diamond-cubic Ge (#227), Pt_Ge, at the measured lattice, charge +1, spin 1/2, about C3v symmetry, nucleus: Ge with 1 Pt at 2.41 Å and 3 Ge at 2.46 Å, 2.41 Å from the atom with the most spin / HSE06 (remark: sensitive to the k-mesh; rough, as it's sensitive to the k-mesh; the isotropic part lacks core polarization) / isotropic ⁷³Ge hyperfine coupling a: -66.8 MHz / axial ⁷³Ge hyperfine coupling b (A∥ = a + 2b): -10.1 MHz
rutile GeO2 (P42/mnm), Y on Ge's site, charge 0, spin 1/2, about Cs symmetry, nucleus: Ge with 6 O at 1.87 to 1.92 Å, 3.22 Å from the atom with the most spin / PBEsol on HSE06 geometries (remark: the isotropic part lacks core polarization) / isotropic ⁷³Ge hyperfine coupling a: 1.70 MHz / axial ⁷³Ge hyperfine coupling b (A∥ = a + 2b): -0.03 MHz